Calculated properties

## Si, Pd_Si, charge -1, spin 1/2, about C1 symmetry, nucleus: Pd with 4 Si at 2.31 to 2.36 Å, part of the defect and with the most spin
r2SCAN on HSE06 geometries results
remark: not the lowest state that a search found; the ground state is unsure
site spin magnetisation (Voronoi-cell integration): 0.205 electrons